Computed values

| crystal | space group | theory | result |
|---|---|---|---|
| B2 NiZn | - | r2SCAN | permittivity at 633 nm (ε1) -7.3; permittivity at 633 nm (ε2) 15 |
| Ti4Pd2Zn | R-3m, rhombohedral | r2SCAN | volume 15.6 Å³/atom |
| PaTcO5 | C2/c, monoclinic | r2SCAN | magnetisation 0.24 T; spin polarisation at Fermi level 100 % |
| La2NiAu3Sn4 | P-4m2, tetragonal | r2SCAN | interband ε2 (0.5 eV) 54; interband ε2 (0.75 eV) 28; interband ε2 (1 eV) 20; interband ε2 (1.25 eV) 27; interband ε2 (1.5 eV) 24; interband ε2 (2 eV) 18 |
| ScMn2BC | Cmcm, orthorhombic | r2SCAN | absorption of a small sphere in water (400 to 700 nm) 13 μm²/μm³; absorption of a small sphere in water (700 to 1350 nm) 4.7 μm²/μm³ |
| Nb2Rh5Ga | Pbam | r2SCAN | unscreened plasma energy of free electrons 1.79 eV; least unscreened plasma energy over polarisations 1.55 eV; lowest plasmon 23.30 eV; sunlight absorbed by an opaque piece 40 %; daylight through a 10 nm film 10 %; width of hyperbolic range 0.00 eV |
| BaMgVF6 | P-31c, trigonal | r²SCAN+U | electron mass (in the ab plane) 0.55 m_e; electron mass (along c) 0.58 m_e |
| Mn5Rh6Sn | Immm | r2SCAN | electrons per atom (filled shells, Mn 3d) 5.5; band centre from the Fermi level (filled shells, Mn 3d) -2.74 eV; electrons per atom (filled shells, Rh 4d) 8.5; band centre from the Fermi level (filled shells, Rh 4d) -2.58 eV; electrons per atom (filled shells, Sn 5s) 1.3; band centre from the Fermi level (filled shells, Sn 5s) -8.57 eV |
| K2Li2PuS4 | C2/m, monoclinic | r²SCAN shifted to the HSE06 gap | refractive index at long wavelengths 2.16; electronic permittivity 4.66; refractive index at 589 nm 2.44; birefringence at long wavelengths 0.176; birefringence at 589 nm 0.517; onset of direct absorption at 1 per μm 2.10 eV |
| calcium bismuth tantalate (CaBi2Ta2O9) | C2/m, monoclinic | r2SCAN | electron mass (along a) 0.32 m_e; electron mass (along b) 0.32 m_e |
| Y3Cu4Ge4 | Immm, orthorhombic | r2SCAN | states at the Fermi level per eV per atom of its element (Y 4d) 0.32; states at the Fermi level per eV per atom of its element (Cu 3d) 0.082; states at the Fermi level per eV per atom of its element (Ge 4s) 0.011; states at the Fermi level per eV per atom of its element (Ge 4p) 0.17 |
| YHf2Zr3N6 | C2/m | r2SCAN | states at the Fermi level per eV per atom of its element (Y 4d) 0.29; states at the Fermi level per eV per atom of its element (Hf 5d) 0.36; states at the Fermi level per eV per atom of its element (Zr 4d) 0.61; states at the Fermi level per eV per atom of its element (N 2p) 0.099 |
| C18H15BrO3 | P-1, triclinic | r²SCAN+rVV10 | electrons per atom (filled shells, Br 4p) 5.0; band centre from the valence band top (filled shells, Br 4p) -1.91 eV |
| Sr2MnZrS5 | Cmc21, orthorhombic | r2SCAN | electron mass (along a) 0.28 m_e; electron mass (along c) 1.3 m_e; electron mass (along b) 8.8 m_e |
| Rb4Be3O5 | C2/c, monoclinic | r2SCAN | electron mass (at 8° from a) 0.43 m_e; electron mass (at 8° from the normal to the ab plane) 0.47 m_e; electron mass (along b) 0.48 m_e |
| Ac2SiBr2 | P-3m1, trigonal | HSE06 | calculated band gap 0.85 eV |